| formula | symmetry | case | theory | remark | result |
|---|---|---|---|---|---|
| CsCl-type ruthenium monosilicide | - | - | PBEsol | not checked against measurements | product of bulk resistivity and electron mean free path, ρ₀λ, for constant mean free path 16.6 ×10⁻¹⁶ Ω m² |
| (111)-oriented CoSi<sub>2</sub> with a bare surface ending in the atomic planes Si, Co, Si | - | C atom (bonded to 3 H and N; one of 6 alike) of intact adsorbed HfCp(NMe2)3, coverage 0.91 × 10¹⁴ cm⁻² | r2SCAN ΔSCF on r2SCAN+rVV10 geometries | not checked against measurements | work-function-corrected C 1s BE shift (adsorbate-free surface Φ added) relative to C coordinated to 3 H and one N in tris(dimethylamino)cyclopentadienylhafnium vapor 0.16 eV; initial-state part of the C 1s shift (relative to C bonded to 3 H and N in gaseous HfCp(NMe2)3, after adding the adsorbate-free surface's work function) 2.25 eV; final-state (screening) part of the C 1s shift (relative to C bonded to 3 H and N in gaseous HfCp(NMe2)3, after adding the adsorbate-free surface's work function) -2.09 eV |
| gas-phase reaction SiH3Br → SiH2Br + H | - | - | PBE0-D3(BJ) | not checked against measurements | ΔH<sub>rxn</sub> at 298 K 360.2 kJ mol⁻¹; reaction entropy ΔS at T = 298 K and p = 1 bar 126 J/(mol K) |
| amorphous indium-gallium oxide (1:1 In:Ga) | - | O atom (bonded to 1 In and 2 Ga; 1.90 Å from the defect) at an O vacancy holding two H (charge +2; as one H on metal and a hydroxyl; the missing O was bonded to 2 In and 1 Ga; nearest metals Ga at 1.9 Å, In at 2.3 Å, In at 2.3 Å, Ga at 3.6 Å and In at 3.7 Å) | HSE06 on r2SCAN geometries | such values missed their lab check; a learned potential made the glass | nuclear quadrupole coupling constant C_Q of ¹⁷O 4.99 MHz |
| monoclinic CoGe | C2/m | r2SCAN structure, axes b < c < a | LAK + Boltzmann transport with a constant relaxation time | the same calculation in r2SCAN missed its lab check on Hall coefficients for a constant mean free path; so anisotropic that a polycrystal's value can lie far from the mean | low-field ordinary Hall constant at 295 K, averaged over field directions (positive if hole-like) 0.205 ×10⁻¹⁰ m³/C |
| gas-phase reaction SiF3(OMe) → SiHF3 + HCHO | - | - | PBE0-D3(BJ) | not checked against measurements | enthalpy of activation, ΔH‡, at T = 298 K for one step 326.4 kJ mol⁻¹; Δ‡S (one step, 298 K, 1 bar) -13 J/(mol K) |
| NaCl-type MgO | - | (001) film pseudomorphic on NbN, I4/mmm phase, pseudocubic notation with a ≤ b | r2SCAN+rVV10 | not checked against measurements | lattice parameter a 4.405 Å; lattice constant b 4.405 Å; lattice parameter c 4.075 Å; V<sub>f</sub>.u. 19.77 Å^3 |
| rutile TiO<sub>2</sub> supercell (8 formula units) with 1 Al and 1 Ta substituting for Ti atoms | - | most stable structure found, P1 symmetry, monodomain (101) film epitaxially constrained to RuO<sub>2</sub>, axes referred to ideal rutile, evaluated at fixed strain and 0 K | PBEsol | the same calculation in r2SCAN+rVV10 missed its lab check; for one orientation of the dopants; undoped rutile TiO2 comes out much too soft | mean static relative permittivity 114; through-thickness static relative permittivity 129; static dielectric constant along a 138; static relative permittivity along the b axis 104; static dielectric constant along c 99.3 |
| pair of neutral Co and Bi atoms in vacuum | - | ΔE = E<sub>pair</sub> − ΣE_atom, lowest electronic state identified | scalar-relativistic ωB97M-V | not checked against measurements | E<sub>int</sub> at R = 0.8 Å 495.5 eV; E<sub>int</sub> at R = 0.9 Å 307.8 eV |
| F⁻-assisted reaction Si(OSiH<sub>3</sub>)<sub>2</sub>(OH)-OSiH<sub>3</sub> + H2O (aq, Si-O cleavage, SiO<sub>2</sub> cluster model) | - | associative pathway, 3 additional explicit waters, etchant concentration 1 mol/L | LC-ωPBE-D3(BJ)/SMD//B3LYP-D4 | this method missed its lab check; the change with temperature is unreliable | lg(k/s⁻¹) per bond from Eyring theory at 80 °C and c(etchant) = 1 mol/L 0.2 |
| HfZrO4 | Cmmm | Mg on Hf's site | r2SCAN with HSE06 band edges + a polaron self-interaction correction | the host's gap may be too narrow; the carriers probably lie mostly on the host's atoms | (-/2-) charge transition level above the VBM 0.95 eV; (-/2-) charge transition level below the CBM 4.35 eV |
| ring-opening reaction of cyclo[C(CHC)CHCHCHCH]* to adsorbed CHCHCHCHCCHC over Ru(10-11) | - | - | harmonic transition-state theory on RPBE//rev-vdW-DF2 | - | decadic logarithm of the forward rate coefficient in s⁻¹ at 200 °C 4.0; decadic logarithm of the forward rate coefficient in s⁻¹ at 300 °C 5.5; decadic logarithm of the forward rate coefficient in s⁻¹ at 400 °C 6.6; log10 of the reverse rate coefficient in s⁻¹ at 300 °C 7.0 |
| Zn in place of one Al atom 4.0 Å below the Al-terminated Al3Ti(110) surface | - | - | BEEF-vdW on rescaled rev-vdW-DF2 geometries | the same calculation in rev-vdW-DF2 missed its lab check on pure metals | E<sub>f</sub>(Zn_Al) with respect to solid Zn and Al 0.59 eV |
| SiO<sub>2</sub> (amorphous) | - | one Xe atom | PBE0-D3(BJ) on r2SCAN+rVV10 geometries | not checked against measurements; a learned potential made the glass | permeation energy barrier ΔE<sub>perm</sub> (top of the easiest pathway through the glass, with the free gas as zero), median value for 5 cells 2.34 eV; 5-cell median of the bottleneck energy on the easiest diffusion path through the glass, relative to the most stable site 2.66 eV |
| solid Ru(C4H6)(CO)3 (C4H6 has SMILES C=CC=C) | - | molecular crystal, space group Pnma, 4 formula units per primitive cell, hypothetical packing copied from the Fe analogue | rev-vdW-DF2 | this method missed its lab check on differences between like compounds | zero-point energy contribution to the sublimation enthalpy -2.9 kJ mol⁻¹ |
| the aqueous cleavage of the Si-O bond of SiH3-OH by HF2⁻ | - | 3 further explicit waters, etchant at 1 mol/L, associative path | ωB97M-V/SMD//B3LYP-D4 | this method missed its lab check | relative electronic energy of the pre-reactive complex (separated reactants set to zero) -32.5 kJ mol⁻¹; electronic energy of the first saddle point (Si–F bond making with 2 H transfers) relative to the separated-reactant asymptote -1.1 kJ mol⁻¹; relative electronic energy of the first intermediate (adduct, separated reactants = 0) -23.8 kJ mol⁻¹; electronic energy of the transition state involving 2 hydrogen transfers (TS2) referenced to the infinitely separated reactants -11.2 kJ mol⁻¹; ΔE<sub>el</sub>(separated reactants → adduct IM2) -45.5 kJ mol⁻¹; E<sub>elec</sub>(PC) rel. to isolated reactants -67.3 kJ mol⁻¹ |
| gas-phase reaction Ti(OMe)3(OiPr) → TiH(OMe)3 + Me2CO | - | - | r2SCAN-D4//PBE0-D3(BJ) | not checked against measurements; the saddle lies below the separated products | enthalpy of activation, ΔH‡, at T = 298 K for one step 183.3 kJ mol⁻¹ |
| the reactant complex of the gas-phase abstraction RhCl(CO)2 + CH3 → Rh(CO)2 + CH3Cl | - | doublet | r2SCAN-D4//ωB97X-D3(BJ) | not checked against measurements | relative enthalpy at 298 K (vs. separated reactants) -92.2 kJ mol⁻¹ |
| MeOH adsorbed on Co(0001), with a full layer of H in fcc hollows | - | coverage 1.19 × 10¹⁴ cm⁻², molecular state | rev-vdW-DF2 | not checked against measurements | energy of adsorption, negative when adsorption is favorable -0.22 eV |
| 3C-carborundum | F-43m | nitrogen in an interstitial position, lowest-energy structure taken separately for each charge | DD-r2SCAN | the spin is unsure; not checked against measurements | ΔV<sub>rel</sub> (q = +1, E<sub>F</sub> = E<sub>V</sub>) 10.4 Å^3; defect relaxation volume in charge state +1 at E<sub>F</sub> = E<sub>CBM</sub> 10.1 Å^3; (dE_f/dε_∥)_min over orientations, (001) biaxial strain, tension positive, q = +1, E<sub>F</sub> = E<sub>VBM</sub> -356 meV/%; maximum dE_f/dε over defect orientations for biaxial tensile strain in the (001) plane, q = +1, E<sub>F</sub> at the VBM -37 meV/%; rate of change of the formation energy with uniaxial-stress tensile strain along [110], q = +1, Fermi energy at the valence band edge, lowest value over orientations -189 meV/%; upper limit over orientations of the formation energy vs. tensile strain slope, uniaxial stress along [110], charge +1, Fermi energy at the valence band edge -6 meV/% |
| amorphous In-Ga-Zn oxide (In:Ga:Zn = 1:2:1) | - | In atom (bonded to 5 O; to 6 O without the defect; 2.95 Å from the defect) at an O vacancy holding one H (charge +1; as H on metal; the missing O was bonded to 1 In, 1 Ga and 1 Zn; nearest metals Ga at 1.7 Å, Zn at 1.9 Å, In at 2.9 Å, Zn at 3.5 Å and Ga at 3.5 Å) | LAK on r2SCAN geometries | such values missed their lab check, which had only other elements; a learned potential made the glass; includes a lasting rearrangement of the glass | nuclear quadrupole interaction constant C_Q(¹¹⁵In) 351 MHz |
| amorphous InGaZnO<sub>4</sub> with a low mass density of 5.24 g cm⁻³ | - | O atom (bonded to 3 In and 1 Zn; 3.35 Å from the defect) at interstitial H (charge +1; as a hydroxyl; nearest metals Zn at 2.4 Å, Zn at 2.5 Å, In at 2.7 Å, Ga at 3.5 Å and In at 3.6 Å) | r²SCAN | such values missed their lab check; a learned potential made the glass | nuclear quadrupole coupling constant C_Q of ¹⁷O 2.37 MHz; asymmetry η<sub>Q</sub> of the quadrupole coupling tensor 0.62 |
| OSG (SiCOH) with one methyl group per Si atom (modeled as Si<sub>22</sub>C<sub>22</sub>O<sub>33</sub>H<sub>66</sub>) | - | reaction Si-O + HBr → Si-Br + H-O of one molecule with one Si-O bond, at one 1.64 Å bond picked for a low transition state, with the attacked Si bonded to O at 1.61, O at 1.64, O at 1.64 and C at 1.84 Å, and the leaving O to 2 Si at an angle of 127° to the bond | rev-vdW-DF2 on r2SCAN+rVV10 geometries | not checked against measurements; the glass is a bond-switching model | ΔE(free molecule + empty glass → pre-reaction complex) -0.50 eV |
| YReB<sub>4</sub> | Pbam | r2SCAN-relaxed structure, c < a < b | LAK + Boltzmann transport with a constant mean free path | not checked against measurements | transverse orbital magnetoresistance Δρ/ρ at Bλ = 100 T nm (averaged over three axes) 2.5 %; transverse orbital magnetoresistance Δρ/ρ at Bλ = 1000 T nm (averaged over three axes) 62 %; longitudinal orbital MR (three-axis average, field × mean free path = 100 T nm) 0.85 %; longitudinal orbital MR (three-axis average, field × mean free path = 1000 T nm) 16 % |